DFT results

When the Cs2HgClBr3 (100) surface (space group Immm) (13.6 Å thin film) is calculated with r²SCAN+SOC (remark: doubtful: it includes the strain energy of another functional's geometry), the surface energy σ is 0.15 J m-2.
We ran r²SCAN on the VCr4Al (101) surface (space group P4/mmm) (8.2 Å thin film) (remark: doubtful: it includes the strain energy of another functional's geometry) and found that its surface energy σ is 3.38 J m-2.
We ran SevenNet-0 (machine-learned potential) on a (101)-oriented surface of tetra-auricupride (AuCu) (15.5 Å thin film) and found that its surface energy σ is 0.90 J m-2.
We ran HSE06 on the NbRh8 (001) surface (space group I4/mmm) (7.6 Å thin film) (remark: doubtful: it includes the strain energy of another functional's geometry) and found that its surface energy σ is 2.82 J m-2.